DFT results

## C3H3InO6 (P63), F on O's site, site 6c at 0.02 0.58 0.76
r2SCAN+rVV10 with HSE06 band edges results
number of singly occupied orbitals in the +1 charge state: 0.00
number of singly occupied orbitals in the 0 charge state: 1
number of singly occupied orbitals in the -1 charge state: 0.00